First-principles data

r2SCAN run on α-quartz SiO2 (P3221), Pd on Si's site, net spin 2 μB at charge 0 and 1 μB at charge -1, in a metastable form at charge -1 (remark: the spin is unsure; a lower state was found) finished: ΔQ (0/-1) = 3.43 amu^½ Å, largest atomic displacement between the 0 and -1 charge states = 0.36 angstrom
harmonic transition-state theory on r2SCAN+rVV10//rev-vdW-DF2 run on the reaction H2* → 2 H* on Ir(111) precovered with 1.9 CH2CHCH2 per nm², 1.03 nm² cell (remark: the same calculation in rev-vdW-DF2 missed its lab check on clean surfaces' barriers; the saddle is mainly another motion than the bond's breaking) finished: 200 °C forward rate constant, log10(k/s⁻¹) = 11.1, 300 °C forward rate constant, log10(k/s⁻¹) = 11.2, 400 °C forward rate constant, log10(k/s⁻¹) = 11.3, log₁₀(k_−1/s⁻¹), reverse step, per site with θ = 1 for each reacting adsorbate, T = 300 °C = 4.3, log10(sr) at 300 °C, with sr the reactive sticking coefficient without blocking by the layer = -1.1
LAK on r2SCAN geometries run on amorphous indium gallium zinc oxide with an atomic ratio of In:Ga:Zn = 2:1:3, Zn atom (bonded to 4 O; 3.94 Å from the defect) at an O vacancy holding one H (charge -1; as H on metal; the missing O was bonded to 1 In, 2 Ga and 1 Zn; nearest metals Ga at 1.3 Å, In at 1.7 Å, Zn at 2.7 Å, Ga at 3.1 Å and Zn at 3.3 Å) (remark: such values missed their lab check; a learned potential made the glass; metals trap two of the electrons, and in HSE06 such forms are almost never as stable as charge +1) finished: ⁶⁷Zn quadrupole coupling C_Q (eQV_zz/h) = 25.2 MHz
ωB97M-V//ωB97X-D3(BJ) run on loss of CH3 from gas-phase C2H5Cl⁺ to form CH2Cl⁺, parent molecule: chloroethane (remark: not checked against measurements) finished: E_diss at 0 K = 1.64 eV
LDA run on polar orthorhombic (Pca21) Hf0.5Zr0.5O2 with Mg on 6.25% of the cation sites and compensating vacancies on 3.12% of the O sites, (111) film, +2% biaxial strain, Hf15Zr15Mg2O62 SQS cell, single domain, axis 1 = long axis, axis 3 ∥ P (fluorite reference) (remark: not checked against measurements) finished: elastic constant C11 = 317 GPa, elastic constant C22 = 374 GPa, elastic constant C33 = 378 GPa, elastic constant C23 = 125 GPa, elastic constant C13 = 98 GPa, elastic constant C12 = 124 GPa
PBE0-D3(BJ)//ωB97X-D3(BJ) run on gas-phase dissociative electron attachment e⁻ + GePhCl3 → GePhCl2⁻ + Cl (remark: not checked against measurements) finished: 0 K thermochemical limit for the reaction = 0.99 eV
RPBE ΔSCF on r2SCAN+rVV10 geometries run on O-precovered Ru(0001) (0.25 ML, hcp sites, 2×2), C atom (bonded to H and 2 C; one of 3 alike) of intact adsorbed pyridine, 0.99 nm⁻² coverage (remark: its lab check passed, but had no case like this) finished: C 1s core-level binding energy (CLBE, Fermi-level reference, aligned to one measured peak) = 284.68 eV
rev-vdW-DF2 run on gaseous Al2Cl6 in the saturated vapor over solid AlCl3, layer structure, SG C2/m, 2 f.u./primitive cell (remark: this method missed its lab check on differences between like compounds; melting and decomposition are ignored; this functional's sublimation energies depend on the pseudopotentials) finished: yi at T_sat(1 Torr) = 0.99